Simulation summary

Q: What does r2SCAN give for the Ga-Sn compound GaSn4 (space group C2/m, no. 12)?
A: The per-atom electron population of the occupied Sn(5p) states is 2.3 and the centroid of the occupied Sn 5p PDOS (EF = 0) is -3.28 eV.

Task: estimate the r2SCAN result for NaAgCl3 (sodium silver chloride) (space group R-3c, no. 167).
Answer: per-atom electron population of the occupied Ag(4d) states 9.5, centroid of the occupied Ag 4d PDOS (EF = 0) -3.47 eV, per-atom electron population of the occupied Cl(3p) states 5.6 and centroid of the occupied Cl 3p PDOS (EF = 0) -2.42 eV

Q: What does r²SCAN+U give for Tl2CuNiF6 (thallium copper nickel fluoride) (space group P4/mmm, no. 123)?
A: The per-atom electron population of the occupied Tl(6s) states is 1.9, the thallium 6s band centre (filled states only, valence band top at zero) is -2.02 eV, the per-atom electron population of the occupied Tl(6p) states is 0.5, the thallium 6p band centre (filled states only, valence band top at zero) is -3.80 eV, the per-atom electron population of the occupied Cu(3d) states is 9.1 and the copper 3d band centre (filled states only, valence band top at zero) is -4.39 eV.

Task: estimate the r2SCAN result for Sc2Cu3 (space group Cmce).
Answer: per-atom electron population of the occupied Sc(3d) states 1.9, centroid of the occupied Sc 3d PDOS (EF = 0) -1.85 eV, per-atom electron population of the occupied Cu(3d) states 9.7 and centroid of the occupied Cu 3d PDOS (EF = 0) -3.43 eV

Task: estimate the r²SCAN+rVV10 result for Cd2PtI8 (space group C2/m).
Answer: per-atom electron population of the occupied Cd(4d) states 10, cadmium 4d band centre (filled states only, valence band top at zero) -8.04 eV, per-atom electron population of the occupied Pt(5d) states 8.6, platinum 5d band centre (filled states only, valence band top at zero) -3.56 eV, per-atom electron population of the occupied I(5p) states 5.3 and iodine 5p band centre (filled states only, valence band top at zero) -1.80 eV

Task: estimate the r2SCAN result for the Mg-Ti-Ta compound MgTiTa (space group P4/nmm, no. 129).
Answer: per-atom electron population of the occupied Ti(3d) states 2.9, centroid of the occupied Ti 3d PDOS (EF = 0) -1.23 eV, per-atom electron population of the occupied Ta(5d) states 4.2 and centroid of the occupied Ta 5d PDOS (EF = 0) -1.72 eV

Task: estimate the r2SCAN result for Ti3NbGa2N2 (titanium niobium gallium nitride) (space group P3m1, no. 156).
Answer: per-atom electron population of the occupied Ti(3d) states 2.7, centroid of the occupied Ti 3d PDOS (EF = 0) -2.73 eV, per-atom electron population of the occupied Nb(4d) states 3.9, centroid of the occupied Nb 4d PDOS (EF = 0) -3.22 eV, per-atom electron population of the occupied Ga(4s) states 1.2 and centroid of the occupied Ga 4s PDOS (EF = 0) -6.50 eV

Q: What does r2SCAN give for the Hf-Ru-Rh compound Hf6Ru5Rh (space group Immm, no. 71)?
A: The per-atom electron population of the occupied Hf(5d) states is 2.8, the centroid of the occupied Hf 5d PDOS (EF = 0) is -3.32 eV, the per-atom electron population of the occupied Ru(4d) states is 7.4, the centroid of the occupied Ru 4d PDOS (EF = 0) is -3.10 eV, the per-atom electron population of the occupied Rh(4d) states is 8.3 and the centroid of the occupied Rh 4d PDOS (EF = 0) is -3.66 eV.

Task: estimate the r2SCAN result for NaLuAs2O7 (space group C2, no. 5).
Answer: per-atom electron population of the occupied Lu(5d) states 1.2, lutetium 5d band centre (filled states only, valence band top at zero) -2.73 eV, per-atom electron population of the occupied Lu(4f) states 14, lutetium 4f band centre (filled states only, valence band top at zero) -1.15 eV, per-atom electron population of the occupied As(4s) states 0.5 and arsenic 4s band centre (filled states only, valence band top at zero) -8.25 eV

Q: What does r2SCAN give for the Nb-Co-Rh compound Nb2Co3Rh3 (space group Pmmm, no. 47)?
A: The per-atom electron population of the occupied Nb(4d) states is 4.2, the centroid of the occupied Nb 4d PDOS (EF = 0) is -3.27 eV, the per-atom electron population of the occupied Co(3d) states is 7.7, the centroid of the occupied Co 3d PDOS (EF = 0) is -2.15 eV, the per-atom electron population of the occupied Rh(4d) states is 8.3 and the centroid of the occupied Rh 4d PDOS (EF = 0) is -3.09 eV.

Task: estimate the r²SCAN+rVV10 result for KC6O3NH2Cl2 (space group P-1).
Answer: per-atom electron population of the occupied N(2p) states 1.9, nitrogen 2p band centre (filled states only, valence band top at zero) -8.61 eV, per-atom electron population of the occupied H(1s) states 0.6, hydrogen 1s band centre (filled states only, valence band top at zero) -6.46 eV, per-atom electron population of the occupied Cl(3p) states 5.0 and chlorine 3p band centre (filled states only, valence band top at zero) -3.77 eV

Task: estimate the r2SCAN result for Sc3AsSe2 (space group Immm, no. 71).
Answer: per-atom electron population of the occupied Se(4p) states 4.8 and centroid of the occupied Se 4p PDOS (EF = 0) -5.09 eV

Task: estimate the r²SCAN+rVV10 result for Cs3BaPb2Cl9 (cesium barium lead chloride) (space group P-3m1, no. 164).
Answer: per-atom electron population of the occupied Pb(6p) states 1.3, per-atom electron population of the occupied Cl(3p) states 5.7 and chlorine 3p band centre (filled states only, valence band top at zero) -2.16 eV

Task: estimate the r2SCAN result for the La-Pd-Sn compound LaPd5Sn2 (space group Immm, no. 71).
Answer: per-atom electron population of the occupied Sn(5s) states 1.4, centroid of the occupied Sn 5s PDOS (EF = 0) -7.76 eV, per-atom electron population of the occupied Sn(5p) states 2.5 and centroid of the occupied Sn 5p PDOS (EF = 0) -3.34 eV

Task: estimate the r2SCAN result for Nb2BAs (space group P6_3/mmc, no. 194).
Answer: per-atom electron population of the occupied As(4p) states 3.5 and centroid of the occupied As 4p PDOS (EF = 0) -3.62 eV

Task: estimate the r2SCAN result for LaNbPO (space group P4/nmm, no. 129).
Answer: per-atom electron population of the occupied P(3p) states 3.7, centroid of the occupied P 3p PDOS (EF = 0) -3.27 eV, per-atom electron population of the occupied O(2p) states 4.6 and centroid of the occupied O 2p PDOS (EF = 0) -3.73 eV

Q: What does r2SCAN give for SrTiSn3 (space group P63/mmc)?
A: The per-atom electron population of the occupied Ti(3d) states is 3.0, the centroid of the occupied Ti 3d PDOS (EF = 0) is -1.15 eV, the per-atom electron population of the occupied Sn(5s) states is 1.5, the centroid of the occupied Sn 5s PDOS (EF = 0) is -7.13 eV, the per-atom electron population of the occupied Sn(5p) states is 3.0 and the centroid of the occupied Sn 5p PDOS (EF = 0) is -2.11 eV.

Q: What does r2SCAN give for HfMoAs4 (hafnium molybdenum arsenide) (space group Cm, no. 8)?
A: The per-atom electron population of the occupied Hf(5d) states is 3.1, the centroid of the occupied Hf 5d PDOS (EF = 0) is -2.99 eV, the per-atom electron population of the occupied Mo(4d) states is 5.3, the centroid of the occupied Mo 4d PDOS (EF = 0) is -2.94 eV, the per-atom electron population of the occupied As(4s) states is 1.6 and the centroid of the occupied As 4s PDOS (EF = 0) is -11.18 eV.

Task: estimate the r2SCAN result for the Ca-Sc-Sn compound CaScSn6 (space group P4/mmm, no. 123).
Answer: per-atom electron population of the occupied Sc(3d) states 1.9, centroid of the occupied Sc 3d PDOS (EF = 0) -2.05 eV, per-atom electron population of the occupied Sn(5s) states 1.6, centroid of the occupied Sn 5s PDOS (EF = 0) -7.07 eV, per-atom electron population of the occupied Sn(5p) states 2.7 and centroid of the occupied Sn 5p PDOS (EF = 0) -3.30 eV

Task: estimate the r2SCAN result for K2Cu2PaS4 (potassium copper protactinium sulfide) (space group C2/m, no. 12).
Answer: per-atom electron population of the occupied K(3p) states 6.0, potassium 3p band centre (filled states only, valence band top at zero) -15.60 eV, per-atom electron population of the occupied Cu(3d) states 9.7, copper 3d band centre (filled states only, valence band top at zero) -3.37 eV, per-atom electron population of the occupied Pa(6d) states 2.7 and per-atom electron population of the occupied Pa(5f) states 1.7

Q: What does r2SCAN give for Ti2MnIr2AgGa2 (space group P-4m2)?
A: The per-atom electron population of the occupied Ag(4d) states is 9.7, the centroid of the occupied Ag 4d PDOS (EF = 0) is -5.85 eV, the per-atom electron population of the occupied Ga(4s) states is 1.2, the centroid of the occupied Ga 4s PDOS (EF = 0) is -7.71 eV, the per-atom electron population of the occupied Ga(4p) states is 2.7 and the centroid of the occupied Ga 4p PDOS (EF = 0) is -3.82 eV.

Q: What does r²SCAN+U give for Li4NiMn3(PO4)4 (space group Pm)?
A: The per-atom electron population of the occupied O(2p) states is 5.1 and the oxygen 2p band centre (filled states only, valence band top at zero) is -4.22 eV.

Task: estimate the r2SCAN result for CaHf(AsO4)2 (space group I-4m2, no. 119).
Answer: per-atom electron population of the occupied O(2p) states 5.0 and oxygen 2p band centre (filled states only, valence band top at zero) -2.14 eV

Q: What does r2SCAN give for CuCrTiS4 (copper chromium titanium sulfide) (space group Pnma, no. 62)?
A: The per-atom electron population of the occupied S(3p) states is 4.7 and the sulfur 3p band centre (filled states only, valence band top at zero) is -3.55 eV.

Q: What does r2SCAN give for ErO(OH) (space group P2_1/m, no. 11)?
A: The per-atom electron population of the occupied Er(5d) states is 1.2, the erbium 5d band centre (filled states only, valence band top at zero) is -2.41 eV, the per-atom electron population of the occupied O(2p) states is 4.9, the oxygen 2p band centre (filled states only, valence band top at zero) is -2.18 eV, the per-atom electron population of the occupied H(1s) states is 0.3 and the hydrogen 1s band centre (filled states only, valence band top at zero) is -5.93 eV.

Task: estimate the r2SCAN result for IrAsTe (space group P2_1/c, no. 14).
Answer: per-atom electron population of the occupied Te(5s) states 1.8, tellurium 5s band centre (filled states only, valence band top at zero) -12.41 eV, per-atom electron population of the occupied Te(5p) states 4.0 and tellurium 5p band centre (filled states only, valence band top at zero) -4.30 eV

Task: estimate the r2SCAN result for Nb6GeSb (space group Pm-3).
Answer: per-atom electron population of the occupied Sb(5s) states 1.3, centroid of the occupied Sb 5s PDOS (EF = 0) -10.67 eV, per-atom electron population of the occupied Sb(5p) states 3.3 and centroid of the occupied Sb 5p PDOS (EF = 0) -4.22 eV

Q: What does r2SCAN give for La2MgPdO6 (lanthanum magnesium palladium oxide) (space group P2_1/c, no. 14)?
A: The per-atom electron population of the occupied O(2p) states is 4.9 and the oxygen 2p band centre (filled states only, valence band top at zero) is -2.27 eV.

Task: estimate the r2SCAN result for Mo2CrSi6 (molybdenum chromium silicide) (space group C222, no. 21).
Answer: per-atom electron population of the occupied Mo(4d) states 5.8, molybdenum 4d band centre (filled states only, valence band top at zero) -3.63 eV, per-atom electron population of the occupied Cr(3d) states 5.6, chromium 3d band centre (filled states only, valence band top at zero) -2.47 eV, per-atom electron population of the occupied Si(3p) states 2.6 and silicon 3p band centre (filled states only, valence band top at zero) -5.53 eV

Task: estimate the r2SCAN result for Zr3Ir2CuGa2Al (space group Amm2, no. 38).
Answer: per-atom electron population of the occupied Zr(4d) states 3.0, centroid of the occupied Zr 4d PDOS (EF = 0) -2.89 eV, per-atom electron population of the occupied Ir(5d) states 8.0, centroid of the occupied Ir 5d PDOS (EF = 0) -3.28 eV, per-atom electron population of the occupied Cu(3d) states 9.6 and centroid of the occupied Cu 3d PDOS (EF = 0) -4.02 eV

Q: What does r²SCAN+rVV10 give for Co(BrO4)2·6H2O (space group P-3m1, no. 164)?
A: The per-atom electron population of the occupied O(2p) states is 4.8 and the oxygen 2p band centre (filled states only, valence band top at zero) is -5.15 eV.

Task: estimate the r2SCAN result for RbAlAs2O7 (space group P-1, no. 2).
Answer: per-atom electron population of the occupied Rb(4p) states 6.0, rubidium 4p band centre (filled states only, valence band top at zero) -8.26 eV, per-atom electron population of the occupied Al(3p) states 0.7, aluminum 3p band centre (filled states only, valence band top at zero) -4.66 eV, per-atom electron population of the occupied As(4s) states 0.5 and arsenic 4s band centre (filled states only, valence band top at zero) -8.79 eV